With r2SCAN, we obtain for a neutral missing Ga atom (next to 3 As and 1 Sb) in Ga$_{3}$Al$_{3}$As$_{5}$Sb (P3m1) (48-atom supercell) a mean outward NN displacement Δr around the defect of -0.229 angstrom and a largest displacement magnitude among host-lattice atoms of 0.477 angstrom.
With PBEsol, we obtain for a neutral Ni vacancy in δ-Al3Ni2 (P-3m1) (30-atom cell) a mean outward NN displacement Δr around the defect of -0.004 angstrom and a largest displacement magnitude among host-lattice atoms of 0.081 angstrom.
With PBEsol, we obtain for a neutral Zn-on-Mg antisite (6-fold site) in ordered Mg$_{0.5}$Zn$_{0.5}$ (P6$_{3}$/mmc) (36-atom supercell) a mean outward NN displacement Δr around the defect of -0.080 angstrom and a largest displacement magnitude among host-lattice atoms of 0.083 angstrom.
With r2SCAN, we obtain for a neutral Li-on-Nb antisite in KLi$_{4}$NbO$_{5}$ (P-1) (44-atom supercell) a mean outward NN displacement Δr around the defect of 0.013 angstrom and a largest displacement magnitude among host-lattice atoms of 0.395 angstrom.
Calculations on a neutral missing O atom (site 2 of 3) in ordered Ge$_{0.25}$Si$_{0.75}$O$_{2}$ (Cmmm) (24-atom supercell) with r2SCAN yield a mean outward NN displacement Δr around the defect of -0.062 angstrom and a largest displacement magnitude among host-lattice atoms of 0.402 angstrom.
Calculations on a neutral missing Zn atom (site 2 of 2) in Zn$_{2}$SnGeN$_{4}$ (Pc) (32-atom supercell) with PBE yield a mean outward NN displacement Δr around the defect of 0.157 angstrom and a largest displacement magnitude among host-lattice atoms of 0.195 angstrom.
Calculations on a neutral missing O atom (site 11 of 11) in Ta$_{2}$O$_{5}$ (Cm) (42-atom supercell) with r2SCAN yield a mean outward NN displacement Δr around the defect of -0.054 angstrom and a largest displacement magnitude among host-lattice atoms of 0.198 angstrom.
Calculations on a neutral missing Re atom in W$_{3}$Re (Pm-3n) (32-atom supercell) with PBEsol yield a mean outward NN displacement Δr around the defect of -0.045 angstrom and a largest displacement magnitude among host-lattice atoms of 0.049 angstrom.
With r2SCAN, we obtain for a neutral Zn vacancy in LiRuZn2 (Fm-3m) (32-atom cell) a mean outward NN displacement Δr around the defect of -0.087 angstrom and a largest displacement magnitude among host-lattice atoms of 0.151 angstrom.
With PBE, we obtain for a neutral missing Sb atom in BaCd$_{2}$Sb$_{2}$ (P-3m1) (30-atom supercell) a mean outward NN displacement Δr around the defect of -0.269 angstrom and a largest displacement magnitude among host-lattice atoms of 0.681 angstrom.
With PBEsol, we obtain for a neutral missing Al atom (site 3 of 3) in InGa$_{2}$Al$_{3}$N$_{6}$ (P3m1) (36-atom supercell) a mean outward NN displacement Δr around the defect of 0.299 angstrom and a largest displacement magnitude among host-lattice atoms of 0.323 angstrom.
Calculations on a neutral missing Te atom (next to 4 Cd) in MgCd$_{4}$Se$_{3}$Te$_{2}$ (Cm) (30-atom supercell) with r2SCAN yield a mean outward NN displacement Δr around the defect of -0.422 angstrom and a largest displacement magnitude among host-lattice atoms of 0.804 angstrom.
Calculations on a neutral missing As atom (site 1 of 2) in Al$_{3}$PAs$_{2}$ (P3m1) (54-atom supercell) with PBEsol yield a mean outward NN displacement Δr around the defect of -0.277 angstrom and a largest displacement magnitude among host-lattice atoms of 0.331 angstrom.
With PBE+D3(BJ), we obtain for neutral antisite Br on the Cl sublattice (Br(Cl)) (site 5 of 6) in ordered RuCl1.5Br1.5 (Pm) (supercell of 32 atoms) a mean outward NN displacement Δr around the defect of -0.003 angstrom and a largest displacement magnitude among host-lattice atoms of 0.026 angstrom.
With rev-vdW-DF2, we obtain for a neutral Se-on-Te antisite (site 2 of 3) in WMoSeTe$_{3}$ (P3m1) (24-atom supercell) a mean outward NN displacement Δr around the defect of -0.045 angstrom and a largest displacement magnitude among host-lattice atoms of 0.045 angstrom.
Calculations on a neutral As-on-Sb antisite in GaInAsSb (Pmm2) (32-atom supercell) with PBEsol yield a mean outward NN displacement Δr around the defect of -0.133 angstrom and a largest displacement magnitude among host-lattice atoms of 0.136 angstrom.
With PBEsol, we obtain for a neutral missing Sb atom (next to 5 Co, 4 Fe and 2 W) in WFeCo$_{2}$Sb$_{2}$ (Pmma) (24-atom supercell) a mean outward NN displacement Δr around the defect of -0.397 angstrom and a largest displacement magnitude among host-lattice atoms of 1.119 angstrom.
Calculations on a neutral missing P atom (site 2 of 2) in Ga$_{3}$AlP$_{2}$As$_{2}$ (R3m) (32-atom supercell) with PBE yield a mean outward NN displacement Δr around the defect of -0.075 angstrom and a largest displacement magnitude among host-lattice atoms of 0.286 angstrom.
With PBEsol, we obtain for a neutral Zr-on-Si antisite in HfZrSi$_{2}$O$_{8}$ (C2/m) (36-atom supercell) a mean outward NN displacement Δr around the defect of 0.254 angstrom and a largest displacement magnitude among host-lattice atoms of 0.466 angstrom.
Calculations on a neutral missing Al atom (site 5 of 5) in Ti$_{2}$NbAl$_{5}$ (Pmm2) (32-atom simulation cell, -3% equibiaxial strain parallel to (100), a {100} plane of the underlying tetragonal lattice) with PBE yield a mean outward NN displacement Δr around the defect of -0.020 angstrom and a largest displacement magnitude among host-lattice atoms of 0.088 angstrom.
With PBEsol, we obtain for a neutral missing B atom (next to 3 N) in InAlBN$_{3}$ (Cm) (36-atom supercell) a mean outward NN displacement Δr around the defect of 0.289 angstrom and a largest displacement magnitude among host-lattice atoms of 0.606 angstrom.
With PBE+D3(BJ), we obtain for a neutral B-on-P antisite in AlBNP (P-6m2) (48-atom supercell, +1.5% in-plane biaxial strain, (0001)-oriented in the ordered crystal's frame) a mean outward NN displacement Δr around the defect of -0.137 angstrom and a largest displacement magnitude among host-lattice atoms of 0.137 angstrom.
With PBEsol, we obtain for a neutral missing N atom in B$_{2}$NP (R3m) (28-atom supercell) a mean outward NN displacement Δr around the defect of -0.379 angstrom and a largest displacement magnitude among host-lattice atoms of 1.678 angstrom.
Calculations on a neutral missing Sn atom (site 1 of 3) in Au$_{5}$CuSn$_{6}$ (P-3m1) (36-atom supercell) with r2SCAN yield a mean outward NN displacement Δr around the defect of -0.014 angstrom and a largest displacement magnitude among host-lattice atoms of 0.096 angstrom.